According to r2SCAN meta-GGA, monoclinic potassium tungsten molybdenum telluride KWMo2Te3 [P21/m, monoclinic] has a shear elastic modulus of 19 GPa and an E-modulus of 47 GPa. According to r2SCAN meta-GGA, hexagonal Mg4P6N12Te [P63mc, hexagonal] has a shear elastic modulus of 75 GPa and an E-modulus of 193 GPa. At the r2SCAN meta-GGA level, monoclinic SrCaVMoO6 [C2/c, monoclinic] shows a shear elastic modulus of 97 GPa and an E-modulus of 247 GPa. At the r²SCAN+rVV10 level, trigonal Zn4As8O7 [P3, trigonal] shows a shear elastic modulus of 15 GPa and an E-modulus of 38 GPa. At the r2SCAN meta-GGA level, orthorhombic scandium cobalt boride ScCoB4 [Pbam, orthorhombic] shows a shear elastic modulus of 186 GPa and an E-modulus of 441 GPa. At the r²SCAN+rVV10 level, SrSnN2 [R-3m] shows a shear elastic modulus of 83 GPa and an E-modulus of 209 GPa. At the r2SCAN meta-GGA level, monoclinic sodium zinc tin germanide Na2ZnSn4Ge [Cc, monoclinic] shows a shear elastic modulus of 26 GPa and an E-modulus of 64 GPa. According to r²SCAN+rVV10, orthorhombic Bi2O3F [Amm2, orthorhombic] has a shear elastic modulus of 35 GPa and an E-modulus of 96 GPa. According to r²SCAN+rVV10, TlBi2 [P6/mmm] has a shear elastic modulus of 12 GPa and an E-modulus of 33 GPa. At the r2SCAN meta-GGA level, orthorhombic hafnium nickel silicide HfNiSi [Pnma, orthorhombic] shows a shear elastic modulus of 115 GPa and an E-modulus of 286 GPa. According to r2SCAN meta-GGA, orthorhombic NaTiO(PO4) [Pnma, orthorhombic] has a shear elastic modulus of 61 GPa and an E-modulus of 154 GPa. At the r2SCAN meta-GGA level, rhombohedral Mg3Al4C4Se [R-3m, rhombohedral] shows a shear elastic modulus of 82 GPa and an E-modulus of 202 GPa. At the r²SCAN+rVV10 level, Tl4Ca3O9 [C2/m] shows a shear elastic modulus of 46 GPa and an E-modulus of 122 GPa. According to r²SCAN+rVV10, orthorhombic InMoTe2Br [Pca21, orthorhombic] has a shear elastic modulus of 15 GPa and an E-modulus of 38 GPa. According to r2SCAN meta-GGA, ScZr4B6C2 [R-3m] has a shear elastic modulus of 204 GPa and an E-modulus of 470 GPa. According to r2SCAN meta-GGA, monoclinic Cs2WO2F4 [Cm, monoclinic] has a shear elastic modulus of 12 GPa and an E-modulus of 31 GPa.